Calculated properties

GGA-PBEsol run on ZrCrN₂ in P4/mmm finished: lattice parameter a = 3.110 angstrom, lattice constant c = 4.355 angstrom, theoretical density = 6.751 g/cc, mean NN distance = 2.177 angstrom
GLLB-SC run on SiGe in Imm2 finished: calculated energy gap = 0.91 eV [measured: Si0.5Ge0.5 (alloy, amorphous): optical gap = 1.43 eV (film, hydrogenated a-Si,Ge:H, about 50 at.% Ge, magnetron sputtered, Tauc plot)]